perovskite-phase SrSnO₃, (001) film at +2% biaxial strain, space group Pnma, pseudocubic axes a ≤ b
functional: r²SCAN+rVV10
remark: this method missed its lab check; r2SCAN+rVV10 missed a lab check of how strain shifts anatase's soft mode
soft-mode frequency along the a axis: 139 1/cm
soft TO mode frequency for E ∥ b: 139 1/cm
c-axis soft-mode frequency: 138 1/cm
fraction of the a-axis ionic permittivity due to the soft mode: 0.22
soft-mode fraction of the ionic dielectric constant along b: 0.22
soft-mode fraction of the ionic dielectric constant along c: 0.39

Ge-doped rutile TiO₂ (1 Ge replacing Ti in 16 formula units), stress-free, space group Fmmm, the ideal rutile cell's axes a ≤ b
functional: r²SCAN+rVV10
remark: this method missed its lab check; undoped rutile TiO2 comes out much too soft
soft-mode frequency along the a axis: 95 1/cm
soft TO mode frequency for E ∥ b: 95 1/cm
c-axis soft-mode frequency: 76 1/cm
fraction of the a-axis ionic permittivity due to the soft mode: 0.22
soft-mode fraction of the ionic dielectric constant along b: 0.22
soft-mode fraction of the ionic dielectric constant along c: 0.20

rutile TiO₂, (110) film clamped to the lattice of RuO2, space group Cmm2, the ideal rutile cell's axes a ≤ b
functional: DFT (LDA)
remark: the same calculation in r2SCAN+rVV10 missed its lab check; the cell is polar, so this may be a frozen ferroelectric's response; r2SCAN+rVV10 missed a lab check of how strain shifts anatase's soft mode; undoped rutile TiO2 comes out much too soft
soft-mode frequency along the a axis: 139 1/cm
soft TO mode frequency for E ∥ b: 139 1/cm
c-axis soft-mode frequency: 150 1/cm
fraction of the a-axis ionic permittivity due to the soft mode: 0.60
soft-mode fraction of the ionic dielectric constant along b: 0.60
soft-mode fraction of the ionic dielectric constant along c: 0.20

4-formula-unit SrTiO₃ perovskite supercell with 1 La substituted for Sr and 1 Al for Ti, lowest arrangement found, (111) film at +2% biaxial strain, space group P1, pseudocubic axes a ≤ b ≤ c
functional: DFT-PBEsol
remark: the same calculation in r2SCAN+rVV10 missed its lab check; functionals disagree on how polar it is; for one orientation of the dopants; the cell is polar, so this may be a frozen ferroelectric's response; r2SCAN+rVV10 missed a lab check of how strain shifts anatase's soft mode; omits the quantum motion that keeps real SrTiO3 non-polar
soft-mode frequency along the a axis: 69 1/cm
soft TO mode frequency for E ∥ b: 69 1/cm
c-axis soft-mode frequency: 123 1/cm
fraction of the a-axis ionic permittivity due to the soft mode: 0.19
soft-mode fraction of the ionic dielectric constant along b: 0.11
soft-mode fraction of the ionic dielectric constant along c: 0.64

perovskite SrTiO3 with 1 Al for Ti and 1 F for O in 4 formula units, lowest arrangement found, stress-free, space group P4, pseudocubic axes a ≤ b ≤ c
functional: DFT (LDA)
remark: the same calculation in r2SCAN+rVV10 missed its lab check; omits the quantum motion that keeps real SrTiO3 non-polar
soft-mode frequency along the a axis: 106 1/cm
soft TO mode frequency for E ∥ b: 106 1/cm
c-axis soft-mode frequency: 112 1/cm
fraction of the a-axis ionic permittivity due to the soft mode: 0.37
soft-mode fraction of the ionic dielectric constant along b: 0.37
soft-mode fraction of the ionic dielectric constant along c: 0.43

anatase TiO2, (100) film at -2% biaxial strain, space group Imma, the ideal anatase cell's axes
functional: r²SCAN+rVV10
remark: this method missed its lab check; r2SCAN+rVV10 missed a lab check of how strain shifts anatase's soft mode
soft-mode frequency along the a axis: 196 1/cm
soft TO mode frequency for E ∥ b: 282 1/cm
c-axis soft-mode frequency: 363 1/cm
fraction of the a-axis ionic permittivity due to the soft mode: 0.88
soft-mode fraction of the ionic dielectric constant along b: 0.67
soft-mode fraction of the ionic dielectric constant along c: 0.99

SrHfO₃ perovskite with 2 Sc on Hf sites and 1 oxygen vacancy per 8 f.u., lowest arrangement found, stress-free, space group Pm, pseudocubic axes a ≤ b ≤ c
functional: r²SCAN+rVV10
remark: this method missed its lab check
soft-mode frequency along the a axis: 161 1/cm
soft TO mode frequency for E ∥ b: 231 1/cm
c-axis soft-mode frequency: 217 1/cm
fraction of the a-axis ionic permittivity due to the soft mode: 0.16
soft-mode fraction of the ionic dielectric constant along b: 0.14
soft-mode fraction of the ionic dielectric constant along c: 0.16

(Al, F) co-doped rutile TiO₂ with 1 Al replacing Ti and 1 F replacing O in 8 formula units, lowest arrangement found, (110) film at +2% biaxial strain, space group P1, the ideal rutile cell's axes a ≤ b
functional: r²SCAN+rVV10
remark: this method missed its lab check; the cell is polar, so this may be a frozen ferroelectric's response; r2SCAN+rVV10 missed a lab check of how strain shifts anatase's soft mode; undoped rutile TiO2 comes out much too soft
soft-mode frequency along the a axis: 64 1/cm
soft TO mode frequency for E ∥ b: 64 1/cm
c-axis soft-mode frequency: 64 1/cm
fraction of the a-axis ionic permittivity due to the soft mode: 0.22
soft-mode fraction of the ionic dielectric constant along b: 0.13
soft-mode fraction of the ionic dielectric constant along c: 0.47

perovskite LaAlO3, (001) film at +2% biaxial strain, space group Imma, pseudocubic axes a ≤ b
functional: DFT-PBEsol
remark: the same calculation in r2SCAN+rVV10 missed its lab check; r2SCAN+rVV10 missed a lab check of how strain shifts anatase's soft mode
soft-mode frequency along the a axis: 144 1/cm
soft TO mode frequency for E ∥ b: 144 1/cm
c-axis soft-mode frequency: 169 1/cm
fraction of the a-axis ionic permittivity due to the soft mode: 0.49
soft-mode fraction of the ionic dielectric constant along b: 0.49
soft-mode fraction of the ionic dielectric constant along c: 0.79

rutile-phase TiO₂ containing 1 Be and 2 Sb in place of Ti atoms per 8 formula units, lowest arrangement found, stress-free, space group P1, the ideal rutile cell's axes a ≤ b
functional: DFT-PBEsol
remark: the same calculation in r2SCAN+rVV10 missed its lab check; the rutile cell is partly reconstructed; the cell is polar, so this may be a frozen ferroelectric's response; undoped rutile TiO2 comes out much too soft
soft-mode frequency along the a axis: 95 1/cm
soft TO mode frequency for E ∥ b: 111 1/cm
c-axis soft-mode frequency: 129 1/cm
fraction of the a-axis ionic permittivity due to the soft mode: 0.21
soft-mode fraction of the ionic dielectric constant along b: 0.13
soft-mode fraction of the ionic dielectric constant along c: 0.13

perovskite cell of 8 CaTiO₃ units with 1 of its titanium atoms replaced by silicon, stress-free, space group P-1, pseudocubic axes a ≤ b ≤ c
functional: r²SCAN+rVV10
remark: this method missed its lab check
soft-mode frequency along the a axis: 86 1/cm
soft TO mode frequency for E ∥ b: 86 1/cm
c-axis soft-mode frequency: 77 1/cm
fraction of the a-axis ionic permittivity due to the soft mode: 0.25
soft-mode fraction of the ionic dielectric constant along b: 0.22
soft-mode fraction of the ionic dielectric constant along c: 0.61

rutile (110) TiO₂/SiO₂ SL, 2 and 2 cation planes in turn, stress-free, space group Pmma, the ideal rutile cell's axes a ≤ b
functional: r²SCAN+rVV10
remark: this method missed its lab check; functionals disagree on whether it's polar; undoped rutile TiO2 comes out much too soft
soft-mode frequency along the a axis: 187 1/cm
soft TO mode frequency for E ∥ b: 187 1/cm
c-axis soft-mode frequency: 40 1/cm
fraction of the a-axis ionic permittivity due to the soft mode: 0.42
soft-mode fraction of the ionic dielectric constant along b: 0.42
soft-mode fraction of the ionic dielectric constant along c: 0.93

perovskite SrTiO₃:In,Ta (1 In_Ti + 1 Ta_Ti per 4 f.u.), lowest arrangement found, stress-free, space group P1, pseudocubic axes a ≤ b ≤ c
functional: DFT-PBEsol
remark: the same calculation in r2SCAN+rVV10 missed its lab check; the cell is polar, so this may be a frozen ferroelectric's response; omits the quantum motion that keeps real SrTiO3 non-polar
soft-mode frequency along the a axis: 115 1/cm
soft TO mode frequency for E ∥ b: 36 1/cm
c-axis soft-mode frequency: 85 1/cm
fraction of the a-axis ionic permittivity due to the soft mode: 0.11
soft-mode fraction of the ionic dielectric constant along b: 0.20
soft-mode fraction of the ionic dielectric constant along c: 0.13

perovskite-phase PbTiO₃, (001) film at 0% biaxial strain, space group Amm2, pseudocubic axes a ≤ b
functional: r²SCAN+rVV10
remark: this method missed its lab check; the cell is polar, so this may be a frozen ferroelectric's response; r2SCAN+rVV10 missed a lab check of how strain shifts anatase's soft mode
soft-mode frequency along the a axis: 39 1/cm
soft TO mode frequency for E ∥ b: 39 1/cm
c-axis soft-mode frequency: 52 1/cm
fraction of the a-axis ionic permittivity due to the soft mode: 0.91
soft-mode fraction of the ionic dielectric constant along b: 0.91
soft-mode fraction of the ionic dielectric constant along c: 0.89

Sr₂TiO₄ in the Ruddlesden-Popper structure, (001) film at +0.5% biaxial strain, space group I4/mmm, the ideal Ruddlesden-Popper cell's axes a ≤ b
functional: DFT-PBEsol
remark: the same calculation in r2SCAN+rVV10 missed its lab check; r2SCAN+rVV10 missed a lab check of how strain shifts anatase's soft mode
soft-mode frequency along the a axis: 108 1/cm
soft TO mode frequency for E ∥ b: 108 1/cm
c-axis soft-mode frequency: 212 1/cm
fraction of the a-axis ionic permittivity due to the soft mode: 0.88
soft-mode fraction of the ionic dielectric constant along b: 0.88
soft-mode fraction of the ionic dielectric constant along c: 0.32

perovskite-phase BaSnO₃, (001) film at -1% biaxial strain, space group I4/mcm, pseudocubic axes a ≤ b
functional: DFT (LDA)
remark: the same calculation in r2SCAN+rVV10 missed its lab check; functionals give different space groups; r2SCAN+rVV10 missed a lab check of how strain shifts anatase's soft mode
soft-mode frequency along the a axis: 136 1/cm
soft TO mode frequency for E ∥ b: 136 1/cm
c-axis soft-mode frequency: 140 1/cm
fraction of the a-axis ionic permittivity due to the soft mode: 0.31
soft-mode fraction of the ionic dielectric constant along b: 0.31
soft-mode fraction of the ionic dielectric constant along c: 0.26

rutile (101) TiO₂/GeO₂ SL, 1 and 1 cation planes in turn, stress-free, space group P21/c, the ideal rutile cell's axes
functional: DFT (LDA)
remark: the same calculation in r2SCAN+rVV10 missed its lab check; undoped rutile TiO2 comes out much too soft
soft-mode frequency along the a axis: 62 1/cm
soft TO mode frequency for E ∥ b: 54 1/cm
c-axis soft-mode frequency: 62 1/cm
fraction of the a-axis ionic permittivity due to the soft mode: 0.87
soft-mode fraction of the ionic dielectric constant along b: 0.87
soft-mode fraction of the ionic dielectric constant along c: 0.26

perovskite-phase CaZrO₃, stress-free, space group Pnma, pseudocubic axes a ≤ b ≤ c
functional: r²SCAN+rVV10
remark: this method missed its lab check
soft-mode frequency along the a axis: 95 1/cm
soft TO mode frequency for E ∥ b: 184 1/cm
c-axis soft-mode frequency: 184 1/cm
fraction of the a-axis ionic permittivity due to the soft mode: 0.57
soft-mode fraction of the ionic dielectric constant along b: 0.16
soft-mode fraction of the ionic dielectric constant along c: 0.16

rutile TiO2 with 2 Y for Ti and 1 O vacancy in 8 formula units, lowest arrangement found, (101) film clamped to the lattice of SnO2, space group P1, the ideal rutile cell's axes
functional: DFT (LDA)
remark: the same calculation in r2SCAN+rVV10 missed its lab check; r2SCAN+rVV10 missed a lab check of how strain shifts anatase's soft mode; undoped rutile TiO2 comes out much too soft
soft-mode frequency along the a axis: 245 1/cm
soft TO mode frequency for E ∥ b: 245 1/cm
c-axis soft-mode frequency: 132 1/cm
fraction of the a-axis ionic permittivity due to the soft mode: 0.32
soft-mode fraction of the ionic dielectric constant along b: 0.32
soft-mode fraction of the ionic dielectric constant along c: 0.20

perovskite cell of 4 SrTiO₃ units with 1 of its titanium atoms replaced by silicon, stress-free, space group P4/m, pseudocubic axes a ≤ b ≤ c
functional: DFT (LDA)
remark: the same calculation in r2SCAN+rVV10 missed its lab check; omits the quantum motion that keeps real SrTiO3 non-polar
soft-mode frequency along the a axis: 109 1/cm
soft TO mode frequency for E ∥ b: 109 1/cm
c-axis soft-mode frequency: 174 1/cm
fraction of the a-axis ionic permittivity due to the soft mode: 0.28
soft-mode fraction of the ionic dielectric constant along b: 0.28
soft-mode fraction of the ionic dielectric constant along c: 0.17

perovskite cell of 4 SrTiO₃ units with 1 of its strontium atoms replaced by barium, stress-free, space group Pmm2, pseudocubic axes a ≤ b ≤ c
functional: DFT (LDA)
remark: the same calculation in r2SCAN+rVV10 missed its lab check; a lower form of the perovskite cell exists; the cell is polar, so this may be a frozen ferroelectric's response; its symmetry isn't settled; omits the quantum motion that keeps real SrTiO3 non-polar
soft-mode frequency along the a axis: 29 1/cm
soft TO mode frequency for E ∥ b: 72 1/cm
c-axis soft-mode frequency: 72 1/cm
fraction of the a-axis ionic permittivity due to the soft mode: 0.99
soft-mode fraction of the ionic dielectric constant along b: 0.60
soft-mode fraction of the ionic dielectric constant along c: 0.60

rock-salt MgO with 1 Be for Mg in 16 formula units, (111) film at +2% biaxial strain, space group Cm, pseudocubic axes a ≤ b ≤ c
functional: r²SCAN+rVV10
remark: this method missed its lab check; r2SCAN+rVV10 missed a lab check of how strain shifts anatase's soft mode
soft-mode frequency along the a axis: 365 1/cm
soft TO mode frequency for E ∥ b: 365 1/cm
c-axis soft-mode frequency: 365 1/cm
fraction of the a-axis ionic permittivity due to the soft mode: 0.19
soft-mode fraction of the ionic dielectric constant along b: 0.16
soft-mode fraction of the ionic dielectric constant along c: 0.16

superlattice of alternating (001) layers of anatase TiO₂ and HfO₂, 2 and 2 cation planes in turn, stress-free, space group P21/m, the ideal anatase cell's axes a ≤ b
functional: DFT-PBEsol
remark: the same calculation in r2SCAN+rVV10 missed its lab check
soft-mode frequency along the a axis: 45 1/cm
soft TO mode frequency for E ∥ b: 149 1/cm
c-axis soft-mode frequency: 293 1/cm
fraction of the a-axis ionic permittivity due to the soft mode: 0.29
soft-mode fraction of the ionic dielectric constant along b: 0.11
soft-mode fraction of the ionic dielectric constant along c: 0.11

perovskite cell of 4 SrTiO₃ units with 1 of its titanium atoms replaced by hafnium, (110) film at 0% biaxial strain, space group P1, pseudocubic axes a ≤ b
functional: r²SCAN+rVV10
remark: this method missed its lab check; for one orientation of the dopants; the cell is polar, so this may be a frozen ferroelectric's response; r2SCAN+rVV10 missed a lab check of how strain shifts anatase's soft mode; omits the quantum motion that keeps real SrTiO3 non-polar
soft-mode frequency along the a axis: 95 1/cm
soft TO mode frequency for E ∥ b: 31 1/cm
c-axis soft-mode frequency: 141 1/cm
fraction of the a-axis ionic permittivity due to the soft mode: 0.18
soft-mode fraction of the ionic dielectric constant along b: 0.10
soft-mode fraction of the ionic dielectric constant along c: 0.12